Task: estimate the r²SCAN result for LaCaC4 (space group C2/m, monoclinic).
Answer: interband imaginary permittivity ε″ at 3 eV 1.1 and interband imaginary permittivity ε″ at 5 eV 2.8

Task: estimate the r²SCAN result for Al8Fe4Eu (space group I4/mmm, tetragonal).
Answer: interband imaginary permittivity ε″ at 3 eV 16 and interband imaginary permittivity ε″ at 5 eV 12

Task: estimate the r²SCAN result for CaSc2Ag3 (space group P4/mmm).
Answer: interband imaginary permittivity ε″ at 3 eV 6.4 and interband imaginary permittivity ε″ at 5 eV 4.8

Q: What does r²SCAN give for SnRh4Zr3 (space group Pm, monoclinic)?
A: The interband imaginary permittivity ε″ at 0.5 eV is 107, the interband imaginary permittivity ε″ at 0.75 eV is 54, the interband imaginary permittivity ε″ at 1 eV is 32, the interband imaginary permittivity ε″ at 1.25 eV is 26, the interband imaginary permittivity ε″ at 1.5 eV is 21 and the interband imaginary permittivity ε″ at 2 eV is 20.